Simulation summary

Task: estimate the optB88-vdW//rev-vdW-DF2 result for the HfBr* → Hf* + Br* step on the (100) surface of HfN with mixed Hf/N termination (remark: this method puts whole depositions too far uphill).
Answer: energy of reaction with all species adsorbed separately 0.50 eV